DFT results

With DFT-r2SCAN, we obtain for substitutional Al on Si sites at the (113) twin boundary of C54-TiSi₂ (solute coverage of one atom per 0.72 nm², a < b < c setting) (remark: not checked against measurements; the fracture surfaces are metastable) a ΔW_sep per solute atom (Rice-Wang), solute at the most stable site of either fracture surface, negative for embrittlement of 0.10 eV, a solute-induced change in work of separation, with the solute at its most stable site on either fracture surface of 0.02 J m⁻² and a solute segregation energy to the free surface of TiSi₂, substitutional bulk reference, most favourable site on either fracture surface (negative favours segregation) of -0.59 eV.